Calculated properties

[HSE06 ΔSCF on r²SCAN+rVV10 geometries] HfO2(001) (monoclinic, hydroxylated, bridging OH at 7.6 nm⁻²), surface Hf atom (bonded to 6 O, and to O of the adsorbate; 1.1 Å below the adsorbate-free surface's top heavy atom) beside intact adsorbed H2O, adsorption density 0.95 nm⁻² (remark: its lab check passed, but had no case like this; its calibration, in a metal, may not carry over; less sure for a transition metal in a compound): core-level Hf 4f7/2 binding energy (from the vacuum level of the adsorbate-free surface, calibrated to one measured line) = 21.50 eV
[HSE06 ΔSCF] Si4O5N2 on (001) silicon, added O atom (bonded to 2 Si at 1.59 to 1.65 Å with an angle of 120°; 0.5 Å into the Si from the interface) at interstitial O (charge 0; 0.5 Å into the Si from the interface) in a stack (remark: atoms' shifts narrowly missed their lab check; one small model of the interface; includes this model's interface dipole): core-level O 1s binding-energy shift (relative to the mean line inside the amorphous Si4O5N2 without the defect) = -0.83 eV
[DD-r²SCAN] zinc-blende ZnS (F-43m), vacancy of Zn, net spin 1 μB at charge -1 and 0 μB at charge -2 (remark: one charge is never the lowest (negative U); the carrier changes its orbital on the way; such barriers missed their lab check, and real ones can be far lower): Marcus capture barrier (hole capture at charge -2) = 0.34 eV
[PBEsol on HSE06 geometries] HfSiO4 (I41/amd), Fe on Hf's site, charge -2, spin 2, about D2d symmetry, nucleus: Si with 4 O at 1.60 to 1.64 Å, 2.99 Å from the atom with the most spin, mean of 2 alike: net spin on the atom (in its Voronoi cell) = 0.002 electrons
[G0W0@ωB97X-D3(BJ)//ωB97X-D3(BJ)] gaseous TiCl3(NEtMe), name: trichloro(ethylmethylamido)titanium (remark: not checked against measurements): binding energy of occupied level 19 (counted from the highest, with levels of like energy grouped) = 28.3 eV
[RPBE//rev-vdW-DF2] bond-breaking step MoOCl3* → MoOCl2* + chlorine adatom on molybdenum (110) with a preadsorbed NH density of 10.7 nm⁻², in-plane cell area 1.12 nm² (remark: the layer rearranges into a higher form than its reference, and a lower one may exist; it may split as it lands): activation barrier from the adsorbed reactant = 0.27 eV
[DFT-PBEsol] Co (Fm-3m), solute Al on the (111) surface, unreconstructed, with the B step (close-packed, with a triangular microfacet), on the vicinal (332) surface with terraces 11.3 Å wide, one Al per 7.3 Å of step, with Al in place of a step-edge Co atom: magnetic moment of Al = 0.1 μB
[r²SCAN+rVV10] hydroxylated alpha-Al2O3 (0001) surface with 15.3 bridging OH groups per square nanometre, reaction O-H* + Sb(OEt)3 → O-Sb(OEt)2* + EtOH (first ligand exchange), A = 1.37 nm² per surface cell (remark: not checked against measurements): adsorption energy before reaction (negative if bound) = -1.28 eV, reaction energy (from the separated reactants to the separated products) = -0.59 eV, reaction energy (from the separated reactants to the separated products, at the best site found) = -0.97 eV, reaction energy (from the separated reactants to the adsorbed products, before desorption) = -0.62 eV, desorption energy of the gaseous product = 0.03 eV